the scandium nickel carbide Sc₃NiC₄ (No. 71) was studied in DFT (PBEsol), where its V/N equals 11 Å³/atom.

Within MS-B86bl, the (100) face of strontium palladium silver arsenide SrPdAgAs₂ (No. 129) (8.8 Å film) is found to have a work function Φ of 3.8 eV.

The (11-20) face of intermetallic HfTaNb (No. 156) (9.4 Å film) was studied in r²SCAN+SOC, where its N(E) within ~0.2 eV of E_F equals 1.289 states/eV per atom.

The (11-20) surface of Hf2AlC MAX phase (P63/mmc) (4.9 Å film) was studied in hybrid DFT (HSE06) (remark: doubtful: it includes the strain energy of another functional's geometry), where its surface energy γ equals 2.5 J m-2.

Within DFT (r2SCAN), ordered BaMnAl₀.₅In₂.₅ (No. 139) (remark: not the ground state) is found to have a N(E) within ~0.4 eV of E_F of 0.466 states/eV per atom, an electron spin polarization in an energy window around E_F of 19.51 %, a VRH shear modulus G of 28.02 GPa, an isotropic Young's modulus in the Voigt–Reuss–Hill (VRH) scheme of 69.96 GPa, a largest atomic spin magnetic moment of 2.567 μB and a BaMnAl₃–BaMnIn₃ mixing energy (Pm-3m endmembers as reference) of 14.15 meV/atom.

InGaAl₂NP₃ (No. 8) was studied in MACE-MPA-0 (machine-learned potential), where its V/N equals 20 Å³/atom.

Within BEEF-vdW, B-site Al in AlB2-type NbB₂ (6.25% Al) is found to have a N(E) within ~0.4 eV of E_F of 0.337 states/eV per atom.

The (11-20) face of RbGaSbH (No. 156) (8.7 Å film) was studied in DFT (r2SCAN), where its calculated E_g (direct) equals 1.906 eV.